Calculated properties

Calculations on a Pd dopant on a Ga site in zinc-blende gallium monophosphide (F-43m, No. 216) (each chemical potential set to the energy per atom of the pure element) with HSE (remark: a hybrid suits this metal reservoir poorly; not checked against measurements) yield an energy of defect formation with the Fermi level at the gap centre of 1.74 eV, a defect charge state q (EF at midgap) of -1 e, a formation energy in the +1 charge state with the Fermi level at the valence band maximum of 1.87 eV, a formation energy in the 0 charge state with the Fermi level at the valence band maximum of 2.23 eV, a formation energy in the -1 charge state with the Fermi level at the valence band maximum of 2.87 eV and a formation energy in the -2 charge state with the Fermi level at the valence band maximum of 4.35 eV. Calculations on Bi on Ga's site in Ga3AlP4 (P-43m) (an ordered alloy, with the pure elements as reservoirs) with r²SCAN with HSE06 band edges (remark: not checked against measurements) yield an energy of defect formation with the Fermi level at the gap centre of 3.07 eV and a defect charge state q (EF at midgap) of 0.00 e. With HSE, we obtain for Bi on As's site in Ga7AlAs8 (F-43m) (an ordered alloy, on the 16e site with 4 Ga neighbours at a mean 2.46 Å, with the pure elements as reservoirs) (remark: not checked against measurements) an energy of defect formation with the Fermi level at the gap centre of 1.33 eV, a defect charge state q (EF at midgap) of 0.00 e and a formation energy in the 0 charge state with the Fermi level at the valence band maximum of 1.33 eV. With HSE, we obtain for interstitial Ar in ordered ZnSe0.25S0.75 (P-43m, No. 215) (ordered structure, atoms exchanged with the bulk elements) (remark: a lower state may be missing; not checked against measurements) an energy of defect formation with the Fermi level at the gap centre of 4.76 eV, a defect charge state q (EF at midgap) of 0.00 e, a formation energy in the +2 charge state with the Fermi level at the valence band maximum of 2.72 eV and a formation energy in the 0 charge state with the Fermi level at the valence band maximum of 4.76 eV. Calculations on a Pd dopant on a B site in zinc-blende boron monoarsenide (each chemical potential set to the energy per atom of the pure element) with r²SCAN with HSE06 band edges (remark: not checked against measurements) yield an energy of defect formation with the Fermi level at the gap centre of 2.91 eV and a defect charge state q (EF at midgap) of 0.00 e. With r²SCAN+rVV10 with HSE06 band edges, we obtain for interstitial B in Al4Sb3As (P-43m) (an ordered alloy, with the pure elements as reservoirs) (remark: a lower state may be missing; not checked against measurements) an energy of defect formation with the Fermi level at the gap centre of 3.44 eV and a defect charge state q (EF at midgap) of 1 e. Calculations on interstitial P in GaAlSb2 (P-4m2) (an ordered alloy, with the pure elements as reservoirs) with HSE (remark: a lower state may be missing; not checked against measurements) yield an energy of defect formation with the Fermi level at the gap centre of 2.42 eV, a defect charge state q (EF at midgap) of -1 e, a formation energy in the +1 charge state with the Fermi level at the valence band maximum of 2.01 eV and a formation energy in the -1 charge state with the Fermi level at the valence band maximum of 2.96 eV. Calculations on a Pb dopant on an Al site in ordered In0.125Al0.875N (Cm, No. 8) (alloy with ordered site occupancy, 2a crystallographic site with 4 adjacent nitrogen atoms, 1.91 Å away on average, μi set to the energy per atom of each pure element) with r²SCAN with HSE06 band edges (remark: not checked against measurements) yield an energy of defect formation with the Fermi level at the gap centre of 5.74 eV and a defect charge state q (EF at midgap) of 1 e.